Simulation summary

We ran r2SCAN+SOC on the (11$\bar{2}$0) facet of titanium(II) selenide (space group P$\bar{6}$m2, No. 187) (slab thickness = 8.4 Å) and found that its vacuum work function is 3.9 eV.

We ran HSE06 on the (100) facet of Al2 Eu1 Ga2 (space group I4/mmm, No. 139) (slab thickness = 4.2 Å) and found that its vacuum work function is 4.0 eV.

We ran r2SCAN on the (101) facet of Al4 Hf1 Ti2 (space group I4/mmm, No. 139) (slab thickness = 4.1 Å) and found that its vacuum work function is 4.4 eV.

We ran PBEsol on Sb$_{Se}$ (next to 2 Mo and 1 W) in a sheet of Mo1 S2 Se2 W1 (1 in every 12 substituted) (remark: doubtful) and found that its vacuum work function is 5.8 eV.

When the (11$\bar{2}$0) facet of C1 Zr3 (space group R$\bar{3}$m, No. 166) (slab thickness = 9.7 Å) is calculated with PBEsol, the vacuum work function is 3.2 eV.

When the (110) surface of Ag4TeSe5 (space group I4/m) (6.2 Å film) is calculated with rMS-RPBEl, the vacuum work function is 5.0 eV.

When a (110) surface slab of Ca1 Cu1 Ga1 La1 (≈10-Å-thick layer) is calculated with vdW-DF, the vacuum work function is 2.3 eV.

We ran LDA on a 2D sheet of Cr1 Ga2 S4 (space group P$\bar{3}$m1, No. 164) (1-layer) (remark: doubtful) and found that its vacuum work function is 3.8 eV.

When the (10$\bar{1}$0) facet of Ba2 Mg1 Sn6 (space group P$\bar{3}$m1, No. 164) (slab thickness = 18.0 Å) is calculated with HISS, the vacuum work function is 2.9 eV.

When the (110) facet of Au5 Cu1 Sn4 (space group I4, No. 79) (slab thickness = 11.8 Å) is calculated with N12, the vacuum work function is 4.0 eV.

We ran PBEsol on the (10$\bar{1}$0) facet of Mg1 Sb2 Zr1 (space group P$\bar{3}$m1, No. 164) (slab thickness = 10.6 Å) and found that its vacuum work function is 4.7 eV.

We ran HSE06 on a (100) surface slab of Rh1 Ru5 (thickness ≈ 12 Å, indexed as {10-11} in the underlying hexagonal cell) and found that its vacuum work function is 5.1 eV.

When a 2D sheet of Ge1 Nb1 Te4 (space group Cmc2$_{1}$, No. 36) (1-layer) is calculated with r2SCAN+D3(BJ), the vacuum work function is 4.5 eV.

When a (100) film of CoPt2Ni (about 9 Å thick ({110} on the underlying tetragonal axes), with Ru for the outermost Pt) is calculated with PBEsol, the vacuum work function is 4.9 eV.

We ran vdW-DF-cx on a (11$\bar{2}$0) surface slab of Si2 Ta1 Ti1 (approximately 7 Å thick, {110} in cubic notation, with carbon replacing the outermost silicon) and found that its vacuum work function is 4.8 eV.

When the (110) facet of zirconium (space group Fm$\bar{3}$m, No. 225) (slab thickness = 11.0 Å) is calculated with HSE06, the vacuum work function is 3.1 eV. Experimentally, Zr (P63/mmc) has a work function of 4 eV (polycrystal, preferred literature value).